DFT results

crystal  system  theory  remark  energy cost of removing a neutral SiCl3 group with both fragment and surface held rigid [eV]
Si(111):H (1 H per top Si) + 3.5 HCl/nm²  recoil ejection of SiCl3 from the surface, entire SiCl3 fragment knocked perpendicularly away from the surface, initially held by 1 Si–Si bond with its Si atom 1.10 Å lower than the highest atom, lateral cell area 1.15 nm², 0 K  PBEsol on r2SCAN geometries  the same calculation in r2SCAN missed its lab check on differences between elements' cohesive energies  2.90